Ag2 Ni1 O4 Rh1(001) (P2/m, monoclinic), outermost layer 2 O, subsurface NiRh by r2SCAN meta-GGA -> WF 7.4 eV
Nb2 O6 Sc1(11-1) (P2₁/c, monoclinic), outermost layer 3 O, subsurface Sc₂Nb₄O₆ by r2SCAN meta-GGA -> WF 4.4 eV
Ag2 Ir1 Sc3(100) (Cmmm, orthorhombic), outermost layer Ag2 Ir1 Sc3, subsurface Ag2 Ir1 Sc3 by r2SCAN meta-GGA -> WF 3.6 eV
MgAu2 (Cmcm), (010) surface, ending in half a plane of Au over Mg by r2SCAN meta-GGA -> WF 4.2 eV
pyrochlore Lu₂V₂O₇(111), outermost layer 3 O, subsurface O by r2SCAN meta-GGA -> WF 5.6 eV
Au5 Ga1 Mg1(100) (P4/mmm, tetragonal), outermost layer Au₃Ga, subsurface MgAu₂ by r2SCAN meta-GGA -> WF 4.8 eV
In1 La3 O3(100) (C2/m, monoclinic), outermost layer O, subsurface In by r2SCAN meta-GGA -> WF 3.0 eV
B33 HfPt(010), outermost layer Hf, subsurface Pt by r2SCAN meta-GGA -> WF 4.1 eV
Ti5Si3 (P63/mcm), (10-11) surface, ending in 2 Ti over Si by r2SCAN meta-GGA -> WF 3.5 eV; vs measured: Ti5Si3 (P63/mcm): work function 3.71 eV
Ba1 Ge2 Rh1 Ru1(101) (I-4m2, tetragonal), outermost layer half a plane of Ba, subsurface Ru by r2SCAN meta-GGA -> WF 2.7 eV
Fe1 Nb4 Ta5(100) (P4/mmm, tetragonal), outermost layer 5 Ta, subsurface Nb₄Fe by r2SCAN meta-GGA -> WF 3.8 eV
Ag2NiO2 (C2/m), (110) surface, ending in O over Ag by r2SCAN meta-GGA -> WF 5.3 eV
Cu1 S1 Sc3(001) (Cmcm, orthorhombic), outermost layer ScCu, subsurface Sc by r2SCAN meta-GGA -> WF 3.6 eV
Fe1 S6 Ta3(0001) (P6₃22, hexagonal), outermost layer half a plane of Fe, subsurface 3 S by r2SCAN meta-GGA -> WF 4.2 eV
Ge4 La1 Mn4 Y1(101) (P4/mmm, tetragonal), outermost layer 2 Ge, subsurface 2 Mn by r2SCAN meta-GGA -> WF 4.7 eV
Pd3CuAl4 (R3), (11-20) surface, ending in Al over PdAl by r2SCAN meta-GGA -> WF 4.7 eV
Ni1 P3 Si2(011) (Imm2, orthorhombic), outermost layer P, subsurface Si by r2SCAN meta-GGA -> WF 4.4 eV
Ba3 O7 Ru1 Zr1(001) (I4mm, tetragonal), outermost layer O, subsurface Ba and ZrO₂ by r2SCAN meta-GGA -> WF 1.8 eV
cubic nickel diphosphide(100), outermost layer P, subsurface Ni by r2SCAN meta-GGA -> WF 5.0 eV
NiMnSe2 (P-3m1), (10-11) surface, ending in half a plane of Ni over Se by r2SCAN meta-GGA -> WF 5.0 eV
U3Si2C2 (I4/mmm), (001) surface, ending in U over Si, U and C by r2SCAN meta-GGA -> WF 3.3 eV
Os1 V1(111) (Pm-3m, cubic), outermost layer half a plane of Os, subsurface V by r2SCAN meta-GGA -> WF 4.3 eV
Cu2 Gd2 In1(110) (P4/mbm, tetragonal), outermost layer Cu, subsurface Gd₂Cu₂ by r2SCAN meta-GGA -> WF 4.1 eV
Al3 B2 Ru4(110) (P4/mmm, tetragonal), outermost layer B, subsurface RuAl₂ by r2SCAN meta-GGA -> WF 4.9 eV
Al1 Sr2(001) (C2/m, monoclinic), outermost layer Sr, subsurface Sr and Al by r2SCAN meta-GGA -> WF 2.5 eV
B2 CaPd(111), outermost layer Pd, subsurface Ca by r2SCAN meta-GGA -> WF 3.7 eV
W3MoTe2Se4S2 (P3m1), (0001) surface, ending in Se over W, Se and Te by r2SCAN+rVV10 -> WF 4.6 eV
C3 O1 Zr4(010) (Cmmm, orthorhombic), outermost layer Zr₂CO, subsurface Zr₂C₂ by r2SCAN meta-GGA -> WF 2.4 eV
B10 Co1 Y2(010) (Pbam, orthorhombic), outermost layer 2 B, subsurface Y by r2SCAN meta-GGA -> WF 3.9 eV
Pa1 Pt5(100) (F-43m, cubic), outermost layer 2 Pt, subsurface Pa by r2SCAN meta-GGA -> WF 5.0 eV
Mn2 Nb1(10-11) (P6₃/mmc, hexagonal), outermost layer 2 Mn, subsurface Mn by r2SCAN meta-GGA -> WF 4.4 eV
Ag1 Mo6 Te6(001) (C2/m, monoclinic), outermost layer Te, subsurface Te and Mo by r2SCAN+rVV10 -> WF 5.1 eV